r²SCAN predicts that Sc5NiAu4 [P4/mmm] (remark: metallic, and in good metals electrons carry most of the heat) has a bulk-to-shear modulus ratio of 2.86, a longitudinal sound velocity v$_{L}$ of 4.23 km/s, a speed of sound (transverse waves) of 2.07 km/s, an average speed of sound of 2.32 km/s, a Debye temperature (Θ$_{D}$) of 261 K and a theoretical minimum κ$_{L}$ of 0.66 W/(m K). r2SCAN+rVV10 predicts that LiPb$_{2}$SbTe$_{4}$ [P2/m] has a 5s orbital population per Te atom (occupied states) of 1.8, a normalized first moment of the occupied Te 5s projected density of states about the VBM of -10.96 eV, a 5p orbital population per Te atom (occupied states) of 4.5 and a normalized first moment of the occupied Te 5p projected density of states about the VBM of -2.38 eV.